DFT results

* Fe2Co2Ge (space group R-3m): hybrid DFT (HSE06) calculated band gap 0.00 eV
* KRbAg2O4 (space group Amm2): hybrid DFT (HSE06) calculated band gap 2.61 eV
* YbAuSb (space group P63mc): SCAN+rVV10 (remark: 4f levels left out) calculated band gap 0.00 eV
* Mn6Co5Ni (space group Immm), (001)-oriented surface, slab thickness = 18.0 Å: HISS calculated band gap 0.00 eV
* La2CoSi (space group R3m), (11-20) surface, 8.1 Å film: hybrid DFT (HSE06) (remark: doubtful: the gap is so narrow that the bands may be crossed or inverted) calculated band gap 0.02 eV
* TiPdIn (space group P63/mmc): hybrid DFT (HSE06) calculated band gap 0.00 eV
* YSc2Pd3 (space group P4/mmm), (110)-oriented surface, slab thickness = 7.1 Å: HSEsol calculated band gap 0.00 eV
* CsAg3Se2 (space group C2/m), (100)-oriented surface, slab thickness = 7.6 Å: sX-LDA calculated band gap 1.07 eV